According to DFT-PBEsol, SrCa2N2 (P-3m1) has a static dielectric constant of 28.0.
At the DFT-PBEsol level, ZnAl4As4S (No. 160) shows a static dielectric constant of 11.4.